According to PBEsol, interstitial B at the Σ11 (113)[1-10] symmetric tilt grain boundary in fluorite CoSi2 (1.07 solute atoms per nm²) (remark: not checked against measurements) has a segregation energy from the same sort of site in bulk CoSi2 (negative if bound) (most stable site) of -1.51 eV.